r2SCAN+rVV10 predicts that the reaction Ru(dmbd)(CO)3 → Ru(dmbd)(CO)2* + CO (Ru(dmbd)(CO)3 = tricarbonyl(2,3-dimethylbutadiene)ruthenium) on TiN(111) fully covered by NH groups sitting where the next N atoms would be (simulation cell cross-section 0.93 nm²) (remark: the saddle may be that of another motion) has a Bader partial charge on the reacting N atom in the transition-state structure of -1.46 e, a Bader partial charge on the reacting H atom in the transition-state structure of 0.38 e, a Bader partial charge on the reacting Ru atom in the transition-state structure of 0.71 e and a Bader partial charge on the reacting C atom in the transition-state structure of 1.16 e.